Calculated properties

With B2GP-PLYP-D3(BJ)//ωB97X-D3(BJ), we obtain for the dissociation of an isolated SnCl3(OCH2CF3) molecule into SnCl2(OCH2CF3) and Cl⁻ upon capture of a free electron (remark: not checked against measurements) a thermodynamic energy threshold E_thr at 0 K of -0.03 eV.

Calculations on Sc3RhC4 (Immm) (r2SCAN-optimized geometry with lattice parameters a < b < c) with HSE06 + Boltzmann transport with a constant relaxation time (remark: the same calculation in r2SCAN missed its lab check on Hall coefficients for a constant mean free path; the lattice has imaginary phonons at 295 K in one or more functionals; a component's sign depends on the scattering that is assumed; so anisotropic that a polycrystal's value can lie far from the mean) yield an ordinary R_H at 295 K (H ∥ a, low-field limit, negative if electron-like) of 2.10 ×10⁻¹⁰ m³/C, an ordinary R_H (B ∥ b, B → 0, 295 K) of 6.14 ×10⁻¹⁰ m³/C, an ordinary Hall coefficient R_0 in the low-field limit (T = 295 K, H ∥ c, negative for electrons) of 3.08 ×10⁻¹⁰ m³/C and an ordinary R_H at 295 K (low-field limit, directional average, negative if electron-like) of 3.77 ×10⁻¹⁰ m³/C.

Calculations on the gas-phase reaction TaCl5(NH2Me) → TaCl5 + MeNH2 with a collision-limit estimate on PBE0-D3(BJ) (remark: not checked against measurements) yield an upper limit of log10 k∞ (k∞ in s⁻¹) at 200 °C of 4.3, an upper limit of log10 k∞ (k∞ in s⁻¹) at 300 °C of 6.7 and an upper limit of log10 k∞ (k∞ in s⁻¹) at 400 °C of 8.3.

With B2GP-PLYP-D3(BJ)//ωB97X-D3(BJ), we obtain for the gas-phase dissociative ionization e⁻ + As(vinyl)3 → As(vinyl)2⁺ + C2H3 + 2 e⁻ (remark: not checked against measurements) a thermodynamic energy threshold E_thr at 0 K of 10.16 eV.

Calculations on gaseous CCl2Br2 (name: dibromodichloromethane) with ωB97M-V//ωB97X-D3(BJ) yield an ionization energy without geometry relaxation of 10.54 eV.

Calculations on Mg replacing Y in YAG (Y3Al5O12) (dopant-favourable growth limit, (Δμ_Mg, Δμ_Y) = (-4.85, -8.19) eV with respect to the elements) with r2SCAN with HSE06 band edges + a polaron self-interaction correction (remark: not checked against measurements) yield a charge-state 0 formation energy (E_F at the VB maximum) of 2.27 eV.

With PBEsol on rescaled r2SCAN geometries, we obtain for a free-standing 1.82 nm thick (100) film of Ta (Im-3m) (11 atomic layers) a Fermi-level DOS per atom of 1.15 states/(eV atom).

Calculations on Sr-substituted polar orthorhombic HfO2 with Sr on 3.12% of cation sites and 1.56% of the O sites vacant to compensate it ((001) layer strained biaxially by -1%, random alloy modelled by a single Hf31SrO63 SQS, no domain walls, long axis as 1 and polarization direction as 3, fluorite taken as the nonpolar reference) with GGA-PBEsol (remark: not checked against measurements) yield a clamped-film piezoelectric coefficient d33,f along the film normal of -2.74 pm/V.